DFT results

ScTlGeBr6 (space group P312) | r2SCAN meta-GGA (remark: doubtful) | conduction-band effective mass 3.07 m_e